Formula	Space group	Case	Functional	Remark	Result
trigonal Rb3Y2ScSe2S4	P-3m1, trigonal	-	DFT (r2SCAN)	-	volume 27.5 Å³ per atom
tetragonal MgHgCd2S4	I-42m, tetragonal	-	hybrid DFT (HSE06)	-	computed min. direct gap 2.21 eV
Li3Pd	Fm-3m	-	DFT (r2SCAN)	-	computed bandgap energy 0.00 eV
orthorhombic Cs2TlSb3As4(111) surface	P212121, orthorhombic	-	r2SCAN+rVV10	-	surface energy γ 0.26 J/m2
tetragonal Pt2TiO6	P42/mnm, tetragonal	-	r2SCAN+U	-	density ρ 9.16 g/cc; energy above the lowest-energy combination of other phases 7 meV atom⁻¹
orthorhombic BaPb	Cmcm, orthorhombic	-	DFT (r2SCAN)	-	volume 41.8 Å³ per atom
cubic Sn(BF4)2	Fm-3m, cubic	-	DFT (r2SCAN)	-	peak separation of the ¹¹⁹Sn quadrupole doublet 0.01 mm/s
monoclinic Cs3GaS3	C2/m, monoclinic	temperature: 300	Boltzmann equation in PET-MAD, on a structure that the potential relaxed and DFT didn't	-	κ_C/(κ_P + κ_C) at 300 K (phonon BTE, ML potential) 22.78 %; fractional four-phonon scattering rate Γ_4/Γ_tot of heat-carrying phonons at 300 K from the Boltzmann transport equation (BTE) using an ML interatomic potential 9.9 %; phonon mean free path at which the normalized cumulative κ_L reaches 0.5 (BTE with an MLFF, T = 300 K) 14.6 nm; a-axis lattice thermal conductivity at 300 K (BTE, machine-learned potential) 0.62 W/m-K; BTE-calculated LTC along the b axis at 300 K using a machine-learning force field (MLFF) 0.42 W/m-K; c-axis κ_lat at 300 K from Boltzmann transport with a machine-learned force field 0.56 W/m-K
trigonal NaLaAl4Si4	P-3m1, trigonal	-	DFT (PBEsol)	-	volume 21.3 Å³ per atom
hexagonal ScWN2	P63/mmc, hexagonal	-	DFT (r2SCAN)	-	formation energy -1.16 eV per atom
HoMgRuH6	F-43m	-	DFT (r2SCAN)	-	formation energy -0.48 eV per atom
monoclinic PrSiS3	P21/c, monoclinic	-	r2SCAN+rVV10	-	density ρ 3.90 g/cc; energy above the lowest-energy combination of other phases 1 meV atom⁻¹
trigonal Tb2YN	P-3m1, trigonal	-	DFT (r2SCAN)	4f moments left out	maximum magnetic moment on an individual atom 0.22 μ_B; net magnetization 0.00 T; magnitude of the spin polarisation P at the Fermi energy 0.00 %; magnetic energy difference ΔE = E_other − E_FM (lowest-energy other order) -21 meV per magnetic atom
BeCO3	P4122	-	DFT (r2SCAN)	-	volume 10.1 Å³ per atom
orthorhombic MgSn2O5	Cmc21, orthorhombic	wavelength: 266, thickness: 1000, diameter: 30, bias: 2, gap: HSE06, bands: semilocal, shift: 0.6	AMSET (on r2SCAN's bands)	with an input set by hand	μ_e in the photodiode 161.2 cm2/V·s; hole mobility in the photodiode 12.9 cm2/V·s
orthorhombic YBeSi2(111) surface	Cmcm, orthorhombic	-	r2SCAN+rVV10	-	surface energy γ 1.10 J/m2
NOF3	R3m	-	the Bethe-Salpeter equation for an X-ray absorption spectrum (on r2SCAN's bands)	-	O K-edge XANES first-peak cross section (BSE) 5.20 Mb
tetragonal TiTaVO6	P42nm, tetragonal	-	Meep, on r2SCAN+U with the gap of HSE06	-	wire-grid PER at 193 nm 38.2 dB; wire-grid transmittance T at λ = 193 nm 26 %
triclinic K4MgP14	P-1, triclinic	-	hybrid DFT (HSE06)	-	computed min. direct gap 2.84 eV
rhombohedral Zr8Re	R-3, rhombohedral	-	a learned potential, on a structure that the potential relaxed and DFT didn't	-	volume of the MLFF-optimized structure without DFT optimization 21.83 Å³ per atom; MLIP formation energy (MLIP-relaxed structure, no DFT relaxation) -0.054 eV per atom; MLIP energy above competing phases (MLIP-relaxed structure, no DFT relaxation) 19 meV atom⁻¹
monoclinic Y2(CN2)3	C2/m, monoclinic	-	DFT (r2SCAN)	-	G 46 GPa; modulus of elasticity in tension 122 GPa
hexagonal TiAg2	P6/mmm, hexagonal	-	optB86b-vdW	-	formation energy 0.06 eV per atom
monoclinic SiSF8	P21/m, monoclinic	-	r2SCAN+rVV10	-	net magnetization 0.00 μ_B/atom
LuHf7Os8	Pm-3m	-	DFT (r2SCAN)	-	G 124 GPa; modulus of elasticity in tension 316 GPa
rhombohedral ordered Ga0.5Al0.5Sb	R3m, rhombohedral	-	hybrid DFT (HSE06)	-	computed min. direct gap 1.05 eV; computed band gap with SOC 0.82 eV
orthorhombic BHF2	Cmcm, orthorhombic	-	BSE on r2SCAN	-	linear dichroism in B K-edge XAS 31.60 Mb
orthorhombic CaAuGa	Pnma, orthorhombic	-	DFT (r2SCAN)	-	bulk modulus 72 GPa
cubic RhSbSe	P213, cubic	-	r2SCAN+rVV10	-	volume 19.9 Å³ per atom
Cd2Al2Te5	C2	(101) surface	r2SCAN+rVV10	-	surface energy γ 0.52 J/m2
orthorhombic ScC	Pmmn, orthorhombic	-	DFT (r2SCAN)	-	bulk modulus 157 GPa
tetragonal TaW2B(112) surface	I41/amd, tetragonal	-	DFT (r2SCAN)	-	surface energy γ 3.44 J/m2
rhombohedral ScNb3O6	R-3, rhombohedral	-	hybrid DFT (HSE06)	-	volume 13.6 Å³ per atom